Calculated properties

## Rh-on-Rh(211) thermal ALD, MeCpRh(CHD) pulse then O$_{3}$ pulse, doses: 10 Pa for 2 s then 100 Pa for 10 s, with 5 s purges, chd: 1,3-cyclohexadiene
a mean-field microkinetic model on r2SCAN+rVV10//rev-vdW-DF2 (worse than guessing on published processes) results
remark: this model missed its lab check; every site acts as a step edge in the model; the precursor already loosens a ligand as it lands; the model has no sink for the precursor's carbon, so any that stays limits growth; crowding rests on a rough rule; saturation is unsure, as dense layers rebuild the surface; the slab's lower magnetic state isn't used; self-limited growth
net Rh growth per cycle at 200 °C: 6.8 atoms/nm²
net Rh growth per cycle at 300 °C: 6.7 atoms/nm²
net Rh growth per cycle at 400 °C: 11 atoms/nm²

## thermal ALD of RhSi on Si-terminated MnP-type RhSi(011) (axes b < a < c) from RhH(PF3)4, then Si3H8, doses: 10 Pa for 2 s then 100 Pa for 10 s, with 5 s purges
a mean-field microkinetic model on optB88-vdW//rev-vdW-DF2 (worse than guessing on published processes) results
remark: this model missed its lab check; growth from the precursor alone may be false; no growth of RhSi, with solid SiP favoured; that may be false, as this functional puts deposition too far uphill; not yet steady
net Rh growth per cycle at 300 °C: 0.039 atoms/nm²
net Si growth per cycle at 300 °C: 0.052 atoms/nm²
net Rh growth per cycle at 400 °C: 0.047 atoms/nm²
net Si growth per cycle at 400 °C: 0.062 atoms/nm²